Calculated properties

Calculations on AlAu3O6 (C2/m) (+0.5% uniaxial strain along [010]) with r²SCAN yield a strain-induced change in total energy of 0.203 meV atom⁻¹ and a uniaxial stress σ (positive in tension) of 1.168 GPa. With MEAM (force field), we obtain for 15R-SiC (R3m) (+1.6% uniaxial strain along [1-100], other dimensions held) a strain-induced change in total energy of 3.572 meV atom⁻¹ and a uniaxial stress σ (positive in tension) of 6.859 GPa. With PET-MAD-S 1.6+D3(BJ) (machine-learned potential), we obtain for Sb2STe2 (P2/m) (-2% uniaxial strain along [010]) a strain-induced change in total energy of 2.064 meV atom⁻¹ and a uniaxial stress σ (positive in tension) of -1.120 GPa. With r²SCAN, we obtain for Y2AuPd3 (P4mm) (+1% uniaxial strain along [100]) a strain-induced change in total energy of 0.400 meV atom⁻¹ and a uniaxial stress σ (positive in tension) of 0.637 GPa. With rev-vdW-DF2, we obtain for PdTeI2 (P21/m) (+0.75% shear strain between [100] and [010]) a strain-induced change in total energy of 0.091 meV atom⁻¹ and a shear stress of 0.128 GPa. With MACE-MPA-0 (machine-learned potential), we obtain for HfTiAu8Zn6 (Cmmm) (+2.4% uniaxial strain along [100]) a strain-induced change in total energy of 0.739 meV atom⁻¹ and a uniaxial stress σ (positive in tension) of 0.593 GPa. With PBEsol, we obtain for Pb2CdSnSe2S2 (Pm) (-0.8% biaxial strain in the (100) plane) a strain-induced change in total energy of 0.856 meV atom⁻¹ and a mean in-plane stress σ∥ (positive = tensile) of -0.639 GPa. With MACE-MPA-0 (machine-learned potential), we obtain for MoRuCo (P63/mmc) (+1.5% uniaxial strain along [1-100]) a strain-induced change in total energy of 3.031 meV atom⁻¹ and a uniaxial stress σ (positive in tension) of 4.774 GPa. With PET-OMat-S (machine-learned potential), we obtain for RbCr5S8 (C2/m) (+1.5% biaxial strain in the (001) plane) a strain-induced change in total energy of 3.390 meV atom⁻¹ and a mean in-plane stress σ∥ (positive = tensile) of 1.857 GPa. Calculations on BaEu2Cu6Al3 (C2/m) (+2.4% biaxial strain in the (010) plane) with PBEsol (remark: doubtful) yield a strain-induced change in total energy of 8.433 meV atom⁻¹. With r²SCAN+SOC, we obtain for RbUO3Cl (P21/m) (+2% uniaxial strain along [100]) a strain-induced change in total energy of 1.128 meV atom⁻¹ and a uniaxial stress σ (positive in tension) of 0.839 GPa. Calculations on ZnCdTe2 (P-4m2) (+1.5% uniaxial strain along [110]) with bond-order (force field) yield a strain-induced change in total energy of 0.877 meV atom⁻¹ and a uniaxial stress σ (positive in tension) of 0.621 GPa. Calculations on Ru2Al3 (I4/mmm) (+1.5% uniaxial strain along [100], other dimensions held) with r²SCAN yield a strain-induced change in total energy of 3.189 meV atom⁻¹ and a uniaxial stress σ (positive in tension) of 5.142 GPa. Calculations on PdAu3Sn6 (P3m1) (-1.6% biaxial strain in the (0001) plane) with r²SCAN yield a strain-induced change in total energy of 4.447 meV atom⁻¹ and a mean in-plane stress σ∥ (positive = tensile) of -1.853 GPa. With r²SCAN, we obtain for Hf3NbO8 (Cmmm) (+1% uniaxial strain along [001]) a strain-induced change in total energy of 0.704 meV atom⁻¹ and a uniaxial stress σ (positive in tension) of 2.209 GPa. With r²SCAN, we obtain for HfSiO4 (I41/amd) (+0.5% biaxial strain in the (001) plane) a strain-induced change in total energy of 0.589 meV atom⁻¹ and a mean in-plane stress σ∥ (positive = tensile) of 2.122 GPa. Calculations on BaPbAu2As2 (P-3m1) (+0.8% biaxial strain in the (11-20) plane) with PET-OMAD-S (machine-learned potential) yield a strain-induced change in total energy of 0.892 meV atom⁻¹ and a mean in-plane stress σ∥ (positive = tensile) of 0.737 GPa. With CHGNet 0.3.0+D3(BJ) (machine-learned potential), we obtain for laitakarite (Bi4Se3) (R-3m) (-1% biaxial strain in the (10-10) plane) a strain-induced change in total energy of -0.340 meV atom⁻¹ and a mean in-plane stress σ∥ (positive = tensile) of 0.281 GPa. Calculations on TaW3 (Immm) (+3% biaxial strain in the (100) plane) with EAM (force field) yield a strain-induced change in total energy of 39.88 meV atom⁻¹ and a mean in-plane stress σ∥ (positive = tensile) of 12.61 GPa. With MACE-MPA-0 (machine-learned potential), we obtain for BaYAgSe3 (Cmcm) (+1% biaxial strain in the (001) plane) a strain-induced change in total energy of 1.578 meV atom⁻¹ and a mean in-plane stress σ∥ (positive = tensile) of 0.900 GPa. Calculations on Co3NiAl2 (Cm) (-1.6% biaxial strain in the (100) plane) with MACE-MPA-0 (machine-learned potential) yield a strain-induced change in total energy of 1.215 meV atom⁻¹ and a mean in-plane stress σ∥ (positive = tensile) of -1.174 GPa. With MACE-MPA-0 (machine-learned potential), we obtain for Hf5Bi4 (I4/m) (-0.8% biaxial strain in the (001) plane) a strain-induced change in total energy of 0.932 meV atom⁻¹ and a mean in-plane stress σ∥ (positive = tensile) of -0.730 GPa. Calculations on HgZnSeTe (Pmn21) (-0.5% uniaxial strain along [100]) with r²SCAN yield a strain-induced change in total energy of 0.118 meV atom⁻¹ and a uniaxial stress σ (positive in tension) of -0.236 GPa. With HSE06, we obtain for LuIrAl (P-62m) (-3.6% biaxial strain in the (0001) plane) (remark: doubtful) a strain-induced change in total energy of 5.560 meV atom⁻¹.